DFT results

| crystal | symmetry | system | theory | remark | result |
|---|---|---|---|---|---|
| orthorhombic AuBaLaS₂Se | Cmcm | electrons | r²SCAN+SOC | - | Seebeck coefficient at 600 K (doping 1e+18 per cm³) -639 μV/K; Seebeck coefficient at 600 K (doping 1e+19 per cm³) -441 μV/K; Seebeck coefficient at 600 K (doping 1e+20 per cm³) -248 μV/K; Seebeck coefficient at 600 K (doping 1e+21 per cm³) -82 μV/K |
| rhombohedral LuOPZn | R3̄m | at 600 K | r²SCAN | - | lattice thermal conductivity within one 100 nm grain (a) 2.7 W/(m K); lattice thermal conductivity within one 100 nm grain (b) 2.7 W/(m K); lattice thermal conductivity within one 100 nm grain (c) 1.4 W/(m K) |
| trigonal GeHgS | P3m1 | - | r²SCAN+rVV10 | without LO-TO splitting | top optical phonon 378 cm⁻¹ |
| WO2Cl2 | Pmc21 | electrons | r²SCAN+SOC | - | Seebeck coefficient at 600 K (doping 1e+18 per cm³) -594 μV/K; Seebeck coefficient at 600 K (doping 1e+19 per cm³) -396 μV/K; Seebeck coefficient at 600 K (doping 1e+20 per cm³) -199 μV/K; Seebeck coefficient at 600 K (doping 1e+21 per cm³) -51 μV/K |
| rhombohedral B₃H₁₂KZn | R3 | - | r²SCAN | - | vibrational free energy (50 K) 190 meV/atom; vibrational free energy (100 K) 188 meV/atom; vibrational free energy (200 K) 179 meV/atom; vibrational free energy (298 K) 166 meV/atom; vibrational free energy (600 K) 104 meV/atom; vibrational free energy (1000 K) -16 meV/atom |
| hexagonal BBaFO₃Zn | P6̄ | O 1s core level, reference: IrO2, in space group 136 | r²SCAN | - | binding energy from the valence band top 529.06 eV; binding energy shift -0.94 eV; initial state part of the shift -3.46 eV; screening part of the shift 2.51 eV |
| monoclinic BaBrSb | P2₁/m | - | r²SCAN+rVV10 | - | mean phonon frequency (Ba) 89 cm-1; mean phonon frequency (Sb) 98 cm-1; mean phonon frequency (Br) 93 cm-1 |
| orthorhombic lanthanum scandium tantalum oxide La₂ScTaO₇ | Imma | at 300 K | r²SCAN | - | lattice thermal conductivity within one 100 nm grain (a) 1.8 W/(m K); lattice thermal conductivity within one 100 nm grain (b) 1.9 W/(m K); lattice thermal conductivity within one 100 nm grain (c) 1.4 W/(m K) |